Simulation summary

monoclinic ordered In<sub>0.25</sub>Ga<sub>0.75</sub>As (space group Pm, #6), neutral arsenic on the indium site, 32 atoms per supercell; r²SCAN+rVV10; theoretical E<sub>gap</sub> (HOMO-LUMO) 0.045 eV
monoclinic FeAs<sub>4</sub> (space group C2/m, #12); rev-vdW-DF2; theoretical E<sub>gap</sub> (HOMO-LUMO) 0.000 eV
monoclinic ordered Sn<sub>0.2</sub>Si<sub>0.8</sub> (space group Cm, #8), neutral silicon on the tin site, 30 atoms per supercell; PBEsol; theoretical E<sub>gap</sub> (HOMO-LUMO) 0.106 eV; theoretical max. energy gap near E<sub>F</sub> 0.204 eV
MgAl2O4 spinel (space group Fd-3m), Pd substituting for Al, 1 in 16; AM05; theoretical E<sub>gap</sub> (HOMO-LUMO) 0.554 eV
tetragonal ordered Hg<sub>0.5</sub>Zn<sub>0.5</sub>Se (space group P-4m2, #115), neutral oxygen at an interstitial site, 32 atoms per supercell; rev-vdW-DF2; theoretical E<sub>gap</sub> (HOMO-LUMO) 0.037 eV
triclinic Ru<sub>7</sub>SSi<sub>8</sub> (space group P1, #1), near pair; r²SCAN; theoretical E<sub>gap</sub> (HOMO-LUMO) 0.000 eV
tetragonal CuK<sub>4</sub>CsO<sub>2</sub>Se (space group P4/mmm, #123), substitutional nitrogen impurity at the oxygen site, site fraction 1/8; HSE06+SOC; theoretical E<sub>gap</sub> (HOMO-LUMO) 1.527 eV; total magnetic moment per cell 1 μB; largest local spin magnetic moment μ<sub>spin</sub> 0.466 μB; largest absolute orbital contribution to an atom's magnetic moment 0.297 μB
trigonal Pu<sub>2</sub>O<sub>2</sub>S (space group P-3m1, #164); HSE06; theoretical E<sub>gap</sub> (HOMO-LUMO) 0.183 eV; largest local spin magnetic moment μ<sub>spin</sub> 4.932 μB; theoretical max. energy gap near E<sub>F</sub> 0.253 eV
tetragonal BaO2 (space group I4/mmm), Gd substituting for Ba, 1 in 8; HSE06; theoretical E<sub>gap</sub> (HOMO-LUMO) 2.921 eV; total magnetic moment per cell 6 μB; largest local spin magnetic moment μ<sub>spin</sub> 6.892 μB
fluorite CeO<sub>2</sub>, substitutional carbon impurity at the oxygen site, 2.5% C doping; HSE06; theoretical E<sub>gap</sub> (HOMO-LUMO) 1.504 eV; total magnetic moment per cell 2 μB; largest local spin magnetic moment μ<sub>spin</sub> 0.726 μB
orthorhombic PtCs<sub>2</sub>P<sub>2</sub> (space group Cmcm, #63), neutral cesium vacancy (14-fold site), 30 atoms per supercell; HSE06; theoretical E<sub>gap</sub> (HOMO-LUMO) 0.000 eV
alpha-NiK<sub>3</sub>O<sub>2</sub>; vdW-DF-C09; theoretical E<sub>gap</sub> (HOMO-LUMO) 0.000 eV
tetragonal CuBa<sub>4</sub>NaC<sub>2</sub>O<sub>10</sub> (space group I-42m, #121), neutral barium vacancy, 36 atoms per supercell; PBEsol; theoretical E<sub>gap</sub> (HOMO-LUMO) 0.207 eV
SrLaFeSnO6 (space group Pc), Sb substituting for Sn, 1 in 4; HSE06 (remark: not the ground state); theoretical E<sub>gap</sub> (HOMO-LUMO) 1.431 eV; total magnetic moment per cell 19 μB; largest local spin magnetic moment μ<sub>spin</sub> 4.175 μB
rhombohedral Al<sub>5</sub>In<sub>2</sub>P<sub>2</sub>As<sub>5</sub> (space group R3m, #160), substitutional sulfur impurity at the phosphorus site (next to 1 Al and 3 In), 25% S doping; r²SCAN; theoretical E<sub>gap</sub> (HOMO-LUMO) 0.000 eV
In6AlP6Sb (space group R3m), neutral Sb-on-P antisite (site 6 of 6), 42-atom cell; HSE06; theoretical E<sub>gap</sub> (HOMO-LUMO) 0.052 eV
Cd3Hg3S4Se2 (space group P3m1), neutral Se vacancy (next to 4 Hg), 36-atom cell; HSE06; theoretical E<sub>gap</sub> (HOMO-LUMO) 1.402 eV
zircon-type VYO<sub>4</sub>, substitutional iridium impurity at the vanadium site, 16.7% Ir doping; LDA; theoretical E<sub>gap</sub> (HOMO-LUMO) 0.412 eV
tetragonal Al<sub>4</sub>Ga<sub>2</sub>P<sub>3</sub>Sb<sub>3</sub> (space group P-4m2, #115), neutral phosphorus on the aluminum site (site 1 of 2), 24 atoms per supercell; HSE06; theoretical E<sub>gap</sub> (HOMO-LUMO) 0.000 eV
RbK3Na2As2 (space group P3m1); PBEsol+D3; theoretical E<sub>gap</sub> (HOMO-LUMO) 0.144 eV
α-quartz GeO<sub>2</sub>, substitutional lithium impurity at the germanium site, site fraction 1/9; DD-r²SCANH; theoretical E<sub>gap</sub> (HOMO-LUMO) 4.048 eV; total magnetic moment per cell 3 μB; largest local spin magnetic moment μ<sub>spin</sub> 0.826 μB
monoclinic Sn<sub>4</sub>Sr<sub>4</sub>O<sub>11</sub> (space group Pm, #6), substitutional arsenic impurity at the tin site (5-fold site), site fraction 1/8; HSE06; theoretical E<sub>gap</sub> (HOMO-LUMO) 0.000 eV
Ba2TiO4 (space group P21/c), Cs substituting for Ba (6-fold site), 1 in 8; DD-RSH-CAM; theoretical E<sub>gap</sub> (HOMO-LUMO) 3.943 eV; total magnetic moment per cell 1 μB; largest local spin magnetic moment μ<sub>spin</sub> 0.503 μB
rhombohedral Al<sub>6</sub>GaPAs<sub>6</sub> (space group R3m, #160), neutral phosphorus interstitial, 42 atoms per supercell; HSE06; theoretical E<sub>gap</sub> (HOMO-LUMO) 0.259 eV; total magnetic moment per cell 1 μB; largest local spin magnetic moment μ<sub>spin</sub> 0.304 μB
rhombohedral HfSeH<sub>2</sub> (space group R3m, #160), substitutional antimony impurity at the selenium site, site fraction 1/16; PBEsol; theoretical E<sub>gap</sub> (HOMO-LUMO) 0.000 eV
trigonal Sn<sub>4</sub>ZrS<sub>7</sub>Se<sub>3</sub> (space group P3m1, #156), substitutional iodine impurity at the selenium site (site 1 of 3), site fraction 1/9; DD-r²SCANH; theoretical E<sub>gap</sub> (HOMO-LUMO) 0.000 eV
trigonal PbCa<sub>2</sub>I<sub>6</sub> (space group P-31m, #162), neutral hydrogen at an interstitial site, 27 atoms per supercell; HSE03; theoretical E<sub>gap</sub> (HOMO-LUMO) 1.756 eV; total magnetic moment per cell 1 μB; largest local spin magnetic moment μ<sub>spin</sub> 0.250 μB
monoclinic TiInTlF<sub>6</sub> (space group Cm, #8), substitutional sulfur impurity at the fluorine site (site 3 of 4), site fraction 1/24; PBEsol; theoretical E<sub>gap</sub> (HOMO-LUMO) 0.289 eV
kesterite-type ZnCu<sub>2</sub>GeS<sub>4</sub>, substitutional niobium impurity at the germanium site, site fraction 1/4; HSE06; theoretical E<sub>gap</sub> (HOMO-LUMO) 0.821 eV; total magnetic moment per cell 1 μB; largest local spin magnetic moment μ<sub>spin</sub> 0.740 μB
RuAsP (space group P2/m), S substituting for P, 25% S; HSE06; theoretical E<sub>gap</sub> (HOMO-LUMO) 0.000 eV
orthorhombic ordered Cd<sub>0.25</sub>Hg<sub>0.75</sub>Se (space group Pmn2<sub>1</sub>, #31); LDA; theoretical E<sub>gap</sub> (HOMO-LUMO) 0.000 eV
Na2IrF6 (space group P-31m), neutral F vacancy, 27-atom cell; HSE06; theoretical E<sub>gap</sub> (HOMO-LUMO) 0.799 eV; total magnetic moment per cell 2 μB; largest local spin magnetic moment μ<sub>spin</sub> 0.636 μB